## monoclinic YInGa$_2$Al$_2$P$_6$ in Cm
PBEsol results
harmonic average of the effective mass of holes over crystal directions: 0.787 m₀

## cubic Ge$_2$HfTiO$_6$ in Fm$\bar{3}$m
PBEsol results
remark: doubtful
harmonic average of the effective mass of holes over crystal directions: 1.528 m₀

## rhombohedral Li$_8$HfO$_6$ in R$\bar{3}$
PBE results
harmonic average of the effective mass of holes over crystal directions: 1.297 m₀

## rhombohedral BiAlO$_3$ in R3m
PBE results
harmonic average of the effective mass of holes over crystal directions: 1.270 m₀

## orthorhombic NaLiTe in Pnma
LAK results
harmonic average of the effective mass of holes over crystal directions: 0.555 m₀

## cubic K$_3$TeF in Pm$\bar{3}$m, -2.4% biaxial strain in the (001) plane
PBE results
harmonic average of the effective mass of holes over crystal directions: 0.645 m₀

## trigonal LuYO$_3$ in P3m1
r2SCAN results
harmonic average of the effective mass of holes over crystal directions: 0.882 m₀

## orthorhombic Sn$_3$SiO$_8$ in Pmmm, -1% biaxial strain in the (010) plane
AM05 results
harmonic average of the effective mass of holes over crystal directions: 1.791 m₀